Calculated properties

| formula | space group | case | functional | remark | result |
|---|---|---|---|---|---|
| hydroxylated m-HfO2(-111) with 2.3 terminal OH, 2.3 bridging OH and 2.3 H2O per nm² | - | Xe atom (no bond to the surface) of reacted XeF2 (split into Xe (with no bond to the surface) and 2 × F (on Hf)), coverage 0.76 per nm² | r2SCAN on r2SCAN+rVV10 geometries | other products may be lower | Bader atomic charge q(Xe) in the electronic ground state 0.02 e; Bader charge of Xe with the core hole (hole charge included) 0.95 e; number of electrons gained by the adsorbate on core-hole formation from Bader analysis, which overestimates the charge transfer 0.08 |
| cubic GaP | F-43m | Si on P's site at the Ga core of the perfect 60° dislocation, Burgers vector 1/2⟨110⟩, line along ⟨110⟩, glide plane (111), core structure: glide set, with a 5/7 ring and a single period, one defect per 15.4 Å of line | dielectric-dependent r2SCAN hybrid on r2SCAN geometries | the same calculation in r2SCAN missed its lab check in Si; includes the potential of a charged line, which depends on the cell | binding energy to the dislocation in charge state -1 (positive = attractive) 0.76 eV |
| monoclinic ZrO2(010) slab contacted on both sides by TiN(001), with a surplus of 5.5 O atoms nm⁻² | - | Ti atom (bonded to 5 N at 1.96 to 2.16 Å and 1 O at 2.16 Å; bonded to the added O; 2.2 Å into the electrode from the electrode's other outer plane) at O on N's site (4.3 Å into the electrode from the electrode's outer plane) in a stack | PBEsol ΔSCF on r2SCAN geometries | atoms' shifts narrowly missed their lab check; one small model of the interface | Ti 2p3/2 CEBE (zero at EF, scale calibrated to one measured line) 455.73 eV; shift in the titanium 2p binding energy from its average in the interior of the electrode in the structure without the defect 0.24 eV; initial-state Ti 2p CLS vs. the mean electrode-interior line without the defect 0.32 eV; screening contribution to the Ti 2p binding-energy shift, referenced to the average inside the electrode of the defect-free stack -0.08 eV |
| amorphous In-Ga-Zn oxide (In:Ga:Zn = 1:4:1) | - | O atom (bonded to 1 In, 2 Ga and 1 Zn; 3.31 Å from the defect) at an O vacancy (charge 0; the missing O was bonded to 1 In, 1 Ga and 1 Zn; nearest metals Ga at 1.5 Å, In at 1.8 Å, Zn at 2.5 Å, Ga at 3.3 Å and Ga at 3.5 Å) | r²SCAN | not checked against measurements; a learned potential made the glass; with the core hole its sign may differ | O 1s XPS binding energy shift (initial-state approximation) referenced to the mean of all O sites in the defect-free film 0.65 eV; initial-state O 1s core-level shift (CLS) from the same atom's binding energy in the pristine structure 0.13 eV |
| GaAs | - | Ga–C complex (Ga_{As}–C_{As}), charge 0, spin 1/2, about Cs symmetry, nucleus: Ga with 3 Ga at 2.38 to 2.52 Å, part of the defect and with the most spin | HSE06 | probably depends on the cell's size | site spin magnetisation (Voronoi-cell integration) 0.243 electrons; s-orbital spin population in the atom's PAW sphere -0.003 electrons; p-projected spin magnetization within the atom's PAW sphere 0.209 electrons; Nd↑ − Nd↓ in the atom's PAW sphere 0.010 electrons |
| gaseous Cr(C6H6)(CO)3 | - | name: (benzene)tricarbonylchromium | ωB97X-D3(BJ) | - | Hirshfeld charge of the chromium atom 0.23 e; Hirshfeld charge on the benzene ligand 0.14 e; Hirshfeld charge on each CO ligand -0.12 e |
| α-cristobalite SiO2(101) with single silanols (one OH per surface Si) at 4.9 per nm² | - | reaction O-Mn(EtCp)* + N2H4 → O-Mn(NHNH2)* + EtCpH (co-reactant's ligand exchange; following O-H* + Mn(EtCp)2 → O-Mn(EtCp)* + EtCpH; the grafted Mn is bonded to one O and one OH of the surface), 1.63 nm² cell | transition-state theory on r2SCAN+rVV10 | this method missed its lab check on barriers; the products lie above the transition state | log10(k/s⁻¹) from the adsorbed state at 400 °C 5.8 |
| hexagonal Ta2AlC | P6_3/mmc | Cl diffusing interstitially, in the fastest direction, within the (001) plane, under 1 bar of Cl2, as if the solution stayed dilute and no compound formed | r2SCAN + harmonic transition-state theory | not checked against measurements | log10 P (permeability in atoms/m/s, T = 100 °C) -44.5; log10 P (permeability in atoms/m/s, T = 400 °C) -16.8; log10 P (permeability in atoms/m/s, T = 800 °C) -3.9 |
| clean ruthenium (0001) surface | - | reaction CCTBA → CO* + C11H10Co2O5* (dissociative adsorption), 1.01 nm² cell | RPBE//r2SCAN+rVV10 | not checked against measurements | ΔE_ads before reaction (negative if bound) 0.82 eV; product energy referenced to the separated reactants -0.18 eV; energy of the product at the best site found, relative to the separated reactants -2.02 eV |
| transition state for gas-phase ligand exchange between TaH2F3 and SiH4 to give TaH3F2 and SiH3F | - | singlet path | ωB97X-D3(BJ) | - | forming Si–F bond length 1.79 Å; forming-bond Si-F Mayer BO 0.62 |
| clean m-ZrO2(-111) | - | F atom (bonded to Xe) of intact adsorbed XeF2, coverage 0.75 per nm² | r2SCAN on r2SCAN+rVV10 geometries | at best metastable, as a reacted form is lower; less sure, as electrons probably drifted into a level that the hole pulls down | Bader charge of F with the core hole (hole charge included) 0.04 e; number of electrons gained by the adsorbate on core-hole formation from Bader analysis, which overestimates the charge transfer 0.49 |
| Ge | - | In–Al complex (In_{Ge}–Al_{Ge}), net spin 1 μB at charge -1 and 0 μB at charge -2 | r2SCAN + one-dimensional multiphonon theory with HSE06 coupling | the pair isn't bound at some charges; from an extrapolated curve; other routes probably dominate; such values missed their lab check badly, and real capture can be far faster | σp(T = 300 K) for direct multiphonon capture of a hole at a defect of charge -2 1.1e-17 cm² |
| cubic BAs | F-43m | interstitial H, net spin 1 μB at charge 0 and 0 μB at charge -1, in a metastable form at charge 0 | DD-r2SCAN | - | mass-weighted structural difference ΔQ = (Σ mi ΔR_i²)^½ between charge states 0 and -1 1.90 amu^½ Å; largest atom displacement on changing charge state, 0/-1 0.43 Å |
| V_O–H complex near the Ge(001)/HfO2 interface | - | 0.4 Å into the amorphous HfO2 from interface 1, the upper (001) face of Ge against HfO2 | HISS | one site in one model; a metastable level in HSE06; includes a wider rearrangement of the stack; the same calculation in HSE06 missed its lab check | ε(+3/+2) − E_VBM, Ge 0.55 eV |
| elementary step CH3CH2OH* → CH3CH2O* + H* on EtCp-covered Mo(110) (2.3 EtCp nm⁻²) | - | 1.75 nm² cell | harmonic transition-state theory on rev-vdW-DF2 | this method missed its lab check on clean surfaces' barriers | log10 kf(200 °C) in s⁻¹ 11.5; log10 kf(300 °C) in s⁻¹ 11.5; log10 kf(400 °C) in s⁻¹ 11.6; log10 of the backward rate constant in site⁻¹ s⁻¹ at 300 °C and unit coverages -3.1 |
| luzonite Ga3AlAs4 | - | Nb replacing Al, an ordered alloy | HSE06 | - | nearest-neighbour Nb–As distance, charge state +1 2.51 Å; displacement of Nb from the lattice site in charge state +1 0.02 Å; nearest-neighbour Nb–As distance, charge state 0 2.53 Å; displacement of Nb from the lattice site in charge state 0 0.01 Å |